Calculated properties

Ca2LaTaO6 (space group R-3) | r²SCAN | static dielectric constant κ: 28.8; vs experimental value: Ca(La0.5Ta0.5)O3 (alloy, perovskite, P21/c): static permittivity = 23 (ceramic, microwave frequency)
YSc₃Zn₄ (space group P4/mmm, tetragonal) | HSE06 (remark: doubtful: it includes the strain energy of another functional's geometry) | formation energy per atom: -0.39 eV per atom
CsZnAs (space group P6̄m2, hexagonal) | r²SCANh | average volume per atom: 30.6 Å^3/atom
AlBN₂ (space group Pm, monoclinic) | rev-vdW-DF2 (remark: without LO-TO splitting) | ω_max(Γ): 1388 cm-1